At the DFT (r2SCAN) level, Rb₂Zr(IO₃)₆ [R3̄] (at 300 K) shows a lattice contribution to the thermal conductivity along a within one grain of size 100 nm of 0.98 W/m·K, a lattice thermal conductivity along the b axis within a single 100 nm grain of 0.98 W/m·K and a grain-interior phonon thermal conductivity parallel to c at 100 nm grain size of 0.94 W/m·K.

At the r2SCAN and r2SCAN+rVV10 level, the magnesium gallium aluminum selenide MgGaAlSe₄ [I4̄] shows an ωLO,max of 394 cm^-1.

At the r2SCAN+U level, AgV(SO₄)₂ [R3̄] shows an average volume per atom of 11.8 Å³ per atom.

At the r2SCAN + SOC level, holes in cesium tin selenide Cs₂SnSe₃ [C2/m] shows a thermopower S with 1e+18 carriers/cm³ at 900 K of 785 uV/K, a thermopower S with 1e+19 carriers/cm³ at 900 K of 586 uV/K, a thermopower S with 1e+20 carriers/cm³ at 900 K of 388 uV/K and a thermopower S with 1e+21 carriers/cm³ at 900 K of 190 uV/K.